First-principles data

With r²SCAN+rVV10, we obtain for Cu1 Pt2 in C2/m, #12 a bulk modulus of 246 GPa.